Simulation summary

LAK on r2SCAN geometries run on orthorhombic Pmc2₁ MgZnO₂ with W at 1.3×10²¹ cm⁻³ on 6.25% of Zn sites, ordered alloy, periodic array of neutral dopants, at the undoped r2SCAN lattice, site symmetry 1, no spin-orbit coupling (remark: not checked against measurements; another form is close in energy, and other methods may prefer it) finished: supercell magnetic moment per dopant atom = 2 μ_B, site-projected magnetic moment of W = 1.45 μ_B, mag. moment on the atoms bonded to W = 0.12 μ_B
r²SCAN run on Zn₂SnO₄ (P₄₁₂₂) with 6.25% Ce substitution for Zn (1.5×10²¹ cm⁻³), periodically repeated neutral dopants, site with 4 O neighbors and point symmetry 2, r2SCAN lattice constants of the pristine host, no SOC (remark: not checked against measurements) finished: supercell magnetic moment per dopant atom = 1.03 μ_B, site-projected magnetic moment of Ce = 0.89 μ_B, mag. moment on the atoms bonded to Ce = -0.03 μ_B
TASK on r2SCAN geometries run on thallium-doped 4H-SiC (P6_3mc) containing 1.3×10²¹ cm⁻³ of substitutional Tl_C (2.78% of that sublattice), periodically repeated neutral dopants, h site coordinated by 4 Si, r2SCAN lattice constants of the pristine host, site symmetry 3m, no SOC (remark: not checked against measurements; another form is close in energy, and other methods may prefer it) finished: supercell magnetic moment per dopant atom = 0.60 μ_B, site-projected magnetic moment of Tl = 0.13 μ_B, mag. moment on the atoms bonded to Tl = 0.11 μ_B
LAK on r2SCAN geometries run on rutile-phase GeO₂ (space group P42/mnm) with 4.17% of the Ge atoms replaced by W (1.5×10²¹ cm⁻³), periodic neutral dopants, r2SCAN lattice of the undoped material, dopant site symmetry mmm, SOC not included (remark: not checked against measurements; another form is close in energy, and other methods may prefer it) finished: supercell magnetic moment per dopant atom = 2 μ_B, site-projected magnetic moment of W = 1.54 μ_B, mag. moment on the atoms bonded to W = 0.04 μ_B
TASK on r2SCAN geometries run on Ge-doped GaP (F-43m, 6.25% of Ga sites substituted, 1.5×10²¹ cm⁻³), neutral dopants on a regular lattice, r2SCAN cell of the dopant-free crystal, SOC off (remark: not checked against measurements; its carriers are neither clearly free nor bound) finished: supercell magnetic moment per dopant atom = 0.62 μ_B, site-projected magnetic moment of Ge = 0.12 μ_B, mag. moment on the atoms bonded to Ge = 0.18 μ_B
LAK on r2SCAN geometries run on Zn-doped Si₃Ge (P-4m2, 2.08% of Si sites substituted, 7.5×10²⁰ cm⁻³), ordered alloy host, neutral dopants in a periodic supercell, site with 2 Si and 2 Ge neighbors, lattice fixed at undoped r2SCAN values, C_2v site, without spin-orbit coupling (remark: not checked against measurements; another form is close in energy, and other methods may prefer it; its carriers are neither clearly free nor bound) finished: supercell magnetic moment per dopant atom = 1.25 μ_B, site-projected magnetic moment of Zn = 0.09 μ_B, mag. moment on the atoms bonded to Zn = 0.28 μ_B
r²SCAN run on 3C-SiC (F-43m) containing 1.8×10²¹ cm⁻³ of substitutional In_C (3.7% of the C sublattice), neutral dopants on a regular lattice, r2SCAN cell of the dopant-free crystal, SOC off (remark: not checked against measurements) finished: supercell magnetic moment per dopant atom = 0.62 μ_B, site-projected magnetic moment of In = 0.13 μ_B, mag. moment on the atoms bonded to In = 0.12 μ_B
LAK on r2SCAN geometries run on 3C-SiC (F-43m) with Mn on 3.12% of the Si sites (1.5×10²¹ cm⁻³), periodic array of neutral dopants, at the undoped r2SCAN lattice, no spin-orbit coupling (remark: not checked against measurements) finished: supercell magnetic moment per dopant atom = 3 μ_B, site-projected magnetic moment of Mn = 3.04 μ_B, mag. moment on the atoms bonded to Mn = -0.29 μ_B
TASK on r2SCAN geometries run on cubic SrTiO3 (Pm-3m) with Mo on 12.5% of the Ti sites (2.1×10²¹ cm⁻³), periodic array of neutral dopants, at the undoped r2SCAN lattice, no spin-orbit coupling (remark: not checked against measurements; its carriers are neither clearly free nor bound) finished: supercell magnetic moment per dopant atom = 2 μ_B, site-projected magnetic moment of Mo = 1.37 μ_B, mag. moment on the atoms bonded to Mo = -0.09 μ_B
r2SCAN on r2SCAN+rVV10 geometries run on 2H-MoSe₂ (space group P63/mmc) with N replacing 1% of the Se atoms (3.2×10²⁰ cm⁻³), layered crystal in bulk form, neutral dopant superlattice, r2SCAN+rVV10 cell parameters of the undoped host, SOC excluded (remark: not checked against measurements; its carriers are neither clearly free nor bound) finished: supercell magnetic moment per dopant atom = 0.84 μ_B, site-projected magnetic moment of N = 0.14 μ_B, mag. moment on the atoms bonded to N = 0.04 μ_B
LAK on r2SCAN geometries run on Re-doped β-Ga₂O₃ (C2/m, 4.17% of Ga sites substituted, 1.6×10²¹ cm⁻³), neutral impurity under periodic boundary conditions, site surrounded by 6 O, site-symmetry group m (C_s), cell held at the undoped r2SCAN lattice, without spin-orbit coupling (remark: not checked against measurements; dopant states pin the Fermi level, so the carrier count is an estimate) finished: supercell magnetic moment per dopant atom = 2.19 μ_B, site-projected magnetic moment of Re = 1.85 μ_B, mag. moment on the atoms bonded to Re = 0.15 μ_B
TASK on r2SCAN+rVV10 geometries run on 2H-MoS₂ (space group P63/mmc) with Tc replacing 4.17% of the Mo atoms (7.7×10²⁰ cm⁻³), bulk vdW solid, neutral dopant array, undoped-host lattice parameters from r2SCAN+rVV10, site point group mm2, SOC off (remark: not checked against measurements; another form is close in energy, and other methods may prefer it) finished: supercell magnetic moment per dopant atom = 0.99 μ_B, site-projected magnetic moment of Tc = 0.52 μ_B, mag. moment on the atoms bonded to Tc = 0.06 μ_B
TASK on r2SCAN geometries run on cubic In₂O₃ (space group Ia-3) in which Re replaces 3.12% of the In atoms (9.5×10²⁰ cm⁻³), periodically repeated neutral dopants, site with 6 O neighbors and point symmetry -3, r2SCAN lattice constants of the pristine host, no SOC (remark: not checked against measurements) finished: supercell magnetic moment per dopant atom = 3.07 μ_B, site-projected magnetic moment of Re = 2.61 μ_B, mag. moment on the atoms bonded to Re = -0.01 μ_B